Simulation summary

r²SCAN run on HfZrO4 [P2_1], lead replacing zirconium, chemically ordered alloy (remark: this charge state isn't settled) finished: Bader charge of the Pb atom (defect charge +2) = 2.19 e